Computed values

| formula | symmetry | system | theory | remark | specific surface energy [J/m²] |
|---|---|---|---|---|---|
| La6Ag5Al | Cmmm | (010) surface, 8.0 Å film | optPBE-vdW | doubtful: it includes the strain energy of another functional's geometry | 0.83 |
| orthorhombic CaIn2SnBi2(110) surface | Pmc2_1 | 8.6 Å thick film | optB88-vdW | doubtful: it includes the strain energy of another functional's geometry | 0.42 |
| cubic Mo3Pt2N(001) surface | P4_132 | 8.5 Å thick film | MACE-MPA-0 (machine-learned potential) | - | 2.52 |
| tetragonal CsAgCl2(100) surface | - | 7.4 Å thick film | r2SCAN meta-GGA | - | 0.21 |
| monoclinic La6P5S(010) surface | C2/m | 18.9 Å thick film | SOGGA | doubtful: it includes the strain energy of another functional's geometry | 1.43 |
| tetragonal Mg2AgAlS4(100) surface | I-42m | 14.2 Å thick film | PBEsol+D3(BJ) | doubtful: it includes the strain energy of another functional's geometry | 1.19 |
| tetragonal BeSiSb2(110) surface | I-42d | 12.3 Å thick film | LAK | doubtful: it includes the strain energy of another functional's geometry | 0.84 |
| CsInBiH | P3m1 | (11-20) surface, 9.5 Å film | HSE06 hybrid DFT | - | 0.30 |
| trigonal CdBiSb(11-20) surface | P3m1 | 12.8 Å thick film | MS-PBEl | doubtful: it includes the strain energy of another functional's geometry | 0.37 |
| orthorhombic HfGeO4(010) surface | P2_12_12 | 10.0 Å thick film | HSE06 hybrid DFT | - | 1.22 |
| K4ZnSb2 | R-3m | (10-10) surface, 5.1 Å film | PET-OMat-S+D3(BJ) (machine-learned potential) | - | 0.33 |
| orthorhombic RbCuO2(100) surface | Cmcm | 4.9 Å thick film | vdW-DF3-opt2 | doubtful: it includes the strain energy of another functional's geometry | 0.26 |
| rhombohedral Mg4CdTe5(11-20) surface | R3m | 4.6 Å thick film | HSE06 hybrid DFT | - | 0.27 |
| Sr2Ca2Mg | I4/mmm | (100) surface, 4.2 Å film | DFT (PBEsol) | - | 0.54 |
| rhombohedral SrTiO3(11-20) surface | R-3 | 5.4 Å thick film | r²SCAN+D3(BJ)-ATM+SOC | doubtful: it includes the strain energy of another functional's geometry | 0.83 |
| tetragonal YSc2ZrSb2(100) surface | I4mm | 6.2 Å thick film | DFT-LDA | doubtful: it includes the strain energy of another functional's geometry | 1.40 |
| orthorhombic BaMgAg(001) surface | Pnma | 4.5 Å thick film | MACE-MPA-0 (machine-learned potential) | - | 0.38 |
| SrAs2O6 | P63/mcm | (10-11) surface, 7.9 Å film | HSE06 hybrid DFT | - | 0.71 |
| hexagonal ScPtNiGa(10-10) surface | P6_3mc | 10.8 Å thick film | r2SCAN meta-GGA | - | 1.99 |
| trigonal Ta2NbSiC4(11-20) surface | P3m1 | 4.9 Å thick film | PET-MAD-S 1.6 (machine-learned potential) | - | 2.16 |
| orthorhombic Zr2TiN(010) surface | Immm | 6.1 Å thick film | vdW-DF-C09 | doubtful: it includes the strain energy of another functional's geometry | 2.26 |
| rhombohedral CoAgCu5(11-20) surface | R3m | 5.2 Å thick film | EAM (force field) | - | 1.57 |
| orthorhombic BaMgS2(001) surface | Pnma | 6.9 Å thick film | r²SCAN+rVV10 | - | 0.72 |
| tetragonal Fe5Co3PdNi(110) surface | P4mm | 7.6 Å thick film | r2SCAN meta-GGA | - | 2.21 |
| Ti2Co2Cu | P4/mbm | (100) surface, 6.7 Å film | HSE06 hybrid DFT | doubtful: it includes the strain energy of another functional's geometry | 2.35 |
| cubic Ni6Zn2N(111) surface | Fm-3m | 16.6 Å thick film | BEEF-vdW | doubtful: it includes the strain energy of another functional's geometry | 1.66 |
| Zr3TiAs4 | P3m1 | (11-20) surface, 9.3 Å film | MACE-MPA-0 (machine-learned potential) | - | 1.32 |
| rhombohedral Ca2Pd6Si(0001) surface | R-3m | 15.1 Å thick film | r2SCAN meta-GGA | - | 1.24 |
| tetragonal FeCoPdNi(110) surface | P4mm | 3.6 Å thick film | EAM (force field) | - | 1.81 |
| tetragonal Hf2RuRh(110) surface | P4/mmm | 6.8 Å thick film | DFT (PBEsol) | - | 2.06 |
| VPt3 | P21/m | (001) surface, 8.9 Å film | MACE-MPA-0 (machine-learned potential) | - | 1.81 |
| tetragonal V4Cr5(110) surface | I4/mmm | 6.1 Å thick film | r²SCAN+rVV10 | - | 3.48 |